Simulation summary

AlSe (aluminium monoselenide) (C2/m), at 600 K by r2SCAN+rVV10 → median group velocity vg of the heat carriers in the direction of maximum thermal conductivity 1.8 km/s, median relaxation time of heat-carrying phonons along the highest-κ direction 7.8 ps
MnGe2F6 (P21/c), at 300 K by r2SCAN+U → median group velocity vg of the heat carriers in the direction of maximum thermal conductivity 1.6 km/s, median relaxation time of heat-carrying phonons along the highest-κ direction 4.3 ps
indium tin selenide (InSnSe) (P-3m1), at 600 K by r2SCAN+rVV10 → median group speed of heat-carrying modes in the direction of poorest heat conduction 1.1 km/s, median heat-carrier lifetime in the least thermally conductive direction 58 ps
Sm2O2Te (I4/mmm), at 600 K by r2SCAN meta-GGA → median group speed of heat-carrying modes in the direction of poorest heat conduction 1.9 km/s, median heat-carrier lifetime in the least thermally conductive direction 5.5 ps